{"compound": "hydroxylated monoclinic HfO2(001), with 7.6 bridging OH per nm², then modified (added HF: 0.9 per nm²)", "system": "recoil ejection of F from the surface, F atom 0.08 Å below the topmost atom, with 1 F-Hf bond to the surface, recoil along the outward surface normal, 1.06 nm² cell, 0 K", "method": "r2SCAN molecular dynamics", "remark": "not checked against measurements", "outward kinetic energy of escaped fluorine (estimated, 8.872 eV recoil) [eV]": 0.61, "outward kinetic energy of escaped fluorine (estimated, 10.35 eV recoil) [eV]": 2.09}
{"compound": "rearranged form of fluorinated rutile TiO2(110), with terminal F and bridging F", "system": "recoil ejection of F from the surface, outermost F atom with 1 F-Ti bond to the surface, recoil along the outward surface normal, 1.15 nm² cell, 0 K", "method": "r2SCAN molecular dynamics", "remark": "not checked against measurements", "outward kinetic energy of escaped fluorine (estimated, 6.419 eV recoil) [eV]": 0.05, "outward kinetic energy of escaped fluorine (estimated, 6.772 eV recoil) [eV]": 0.44, "outward kinetic energy of escaped fluorine (estimated, 8.36 eV recoil) [eV]": 2.04}